Simulation summary

Calculations on Ta6W5Nb in Immm (-1% (001) biaxial strain) with r2SCAN yield a length of lattice vector a of 4.536 Å, a b-axis lattice constant of 6.408 Å, a lattice parameter c of 13.89 Å, a crystal density of 17.26 g/cc, a mean nearest-neighbour (NN) spacing of 2.773 Å and a minimum first-shell distance around Nb of 2.788 Å. With MACE-MPA-0 (machine-learned potential), we obtain for ZrTaNb6 in Amm2 a lowest optical phonon frequency at Γ (imaginary shown as negative) of 94.86 cm^-1. With r2SCAN+rVV10, we obtain for Fe3CoPtNi7 in Pmmm a calculated band gap of 0.0 eV. With LDA, we obtain for Mn5CoNi in R3m (+2% (0001) biaxial strain) a mean density of states in a window of roughly ±0.2 eV centred on E_F of 1.505 states/eV per atom. With HSE06, we obtain for Au5Cu3 in P4/mmm a formation energy of -0.1 eV atom⁻¹. Calculations on ScAg5As in P4/mmm with HSE06 yield a lowest optical phonon frequency at Γ (imaginary shown as negative) of 61.21 cm^-1. Calculations on Si2H2Cl4 in P2_1/c (at 3 GPa) with rVV10 yield a lowest optical phonon frequency at Γ (imaginary shown as negative) of 53.26 cm^-1. With PBE0, we obtain for normal spinel Mg2TiO4 in Fd-3m a calculated band gap of 7.1 eV. Calculations on Ga2AlB2P5 in R3m (R3m configuration, 36% heteroatomic pairs) with PBEsol yield a total energy with respect to the R3m configuration with 14% unlike-atom pairs of 3.620 meV atom⁻¹. Calculations on Au5Cu in P-62m with LDA yield a calculated band gap of 0.0 eV. With BEEF-vdW, we obtain for Fe2Rh5Si in Pbam a mean density of states in a window of roughly ±0.4 eV centred on E_F of 0.836 states/eV per atom, a spin polarisation in the vicinity of the Fermi level of -4.57 % and a highest spin moment of any atom of 3.177 μB. Calculations on Ba2CoB2O6 in R-3m ((0001) plane strained biaxially by +3.6%, remaining dimensions unchanged) with r2SCAN yield a mean nearest-neighbour (NN) spacing of 1.733 Å, a minimum first-shell distance around B of 1.401 Å and a longest B–X distance (X = first-shell neighbor) of 1.401 Å. With PBEsol, we obtain for Au4Ag3 in Immm a mean density of states in a window of roughly ±0.2 eV centred on E_F of 0.243 states/eV per atom, a Voigt–Reuss–Hill shear modulus of 33.12 GPa, an isotropic Young's modulus in the Voigt–Reuss–Hill (VRH) scheme of 92.59 GPa, a ν_H of 0.398, a polycrystalline longitudinal sound velocity of 3.527 km s⁻¹ and a transverse acoustic velocity v_T in polycrystalline form of 1.453 km s⁻¹. Calculations on AgInTe2 in Pna2_1 with HLE17 yield an E_onset (α = 10 μm⁻¹) of 1.872 eV, a reflectance R at λ = 589 nm of 30.16 %, a RI at 589 nm of 3.163, a k (589 nm) of 0.886, a RI at 193 nm of 1.600 and a k (193 nm) of 1.954. In the lab, AgInTe2 (chalcopyrite, I-42d) shows a refractive index of 3.4. With r2SCAN, we obtain for half-Heusler TiPtGe in F-43m a calculated band gap of 1.1 eV. Calculations on Cu3Al2InSe6 in C2 with r2SCAN+D3(BJ)-ATM yield a mean atomic volume of 22 Å3/atom.